O vacancy holding two H in amorphous InGaZnO₄ (cooled at 270 K/ps) by r²SCAN (remark: a learned potential made the glass; not checked against measurements; the RPA puts such levels lower in energy) → standard deviation over sites of the transition level (+2/0) 0.14 eV, standard deviation over sites of the transition level (+2/0, after any downhill hop at each charge) 0.15 eV
butanal adsorbed on amorphous SiO2 with 4.1 F per nm², coverage 0.69 per nm², intact by r2SCAN+rVV10 (remark: one small patch, and a learned potential made the glass; the surface is metastable, as it has a lower form; at best metastable, as a reacted form is lower in r2SCAN+rVV10) → net Bader charge on the adsorbate 0.01 e, vacuum level shift on adsorption -0.27 eV